{"compound": "OH-terminated amorphous SiO2 (4.1 OH nm⁻²)", "system": "adsorbed product of the step O-SiH(NMe2)2* → O-SiH(NMeCH2)* + HNMe2 (earlier: SiH(NMe2)3 binds at O-H and loses NMe2 as HNMe2), θ = 0.69 nm⁻²", "method": "r2SCAN on r2SCAN+rVV10 geometries", "remark": "one small patch, and a learned potential made the glass; the surface is metastable, as it has a lower form; the product may have lower forms", "shift of the vacuum level by the adsorbate (relative to the adsorbate-free surface) [eV]": -0.08}
{"compound": "hydroxylated anatase TiO2(001), with 4.7 terminal OH per nm²", "system": "adsorbed product of the step OH* + aniline → NHPh* + H2O, coverage 0.78 per nm²", "method": "r2SCAN on r2SCAN+rVV10 geometries", "remark": "the real surface's full reconstruction is left out; the product may have lower forms", "shift of the vacuum level by the adsorbate (relative to the adsorbate-free surface) [eV]": -0.32}
{"compound": "Si(100)-(2×1), with one Cl on each dimer atom", "system": "intact adsorbed imidazole, coverage 0.85 per nm²", "method": "r2SCAN on r2SCAN+rVV10 geometries", "remark": "a bond of the surface opens", "shift of the vacuum level by the adsorbate (relative to the adsorbate-free surface) [eV]": -1.43}
{"compound": "hydroxylated α-Al2O3(0001) (15.3 bridging OH/nm²)", "system": "adsorbed product of the step O-H* + HfBr4 → O-HfBr3* + HBr, θ = 0.73 nm⁻²", "method": "r2SCAN on r2SCAN+rVV10 geometries", "remark": "the product may have lower forms", "shift of the vacuum level by the adsorbate (relative to the adsorbate-free surface) [eV]": 1.63}